SrAuAl4Ge2 [#166] | r²SCAN | net moment 0.00 μB per atom
W31Sn [#225] | r²SCAN | net moment 0.00 μB per atom
Sc24CrSe23S24 [P1] | r²SCAN | net moment 0.00 μB per atom
CaNb4O8 [#8] | r²SCAN | net moment 0.00 μB per atom
Zn3BeSe4 [#215] | DFT-LDA | net moment 0.00 μB per atom
Ba11W4O23 [#1] | r²SCAN | net moment 0.00 μB per atom
Cu2CdGeTe2S2 [#42] | r2SCAN+rVV10 | net moment 0.00 μB per atom
Sc3TiNi4 [#123] | r²SCAN | net moment 0.00 μB per atom
HfPd5 [#12] | r2SCAN+rVV10 | net moment 0.00 μB per atom
Ca2InCl5 [#63] | r2SCAN+rVV10 | net moment 0.00 μB per atom
Cu2BeGeSe4 [#121] | HSE | net moment 0.00 μB per atom
ordered Mg0.5Hg0.25Cd0.25S [#121] | r²SCAN | net moment 0.00 μB per atom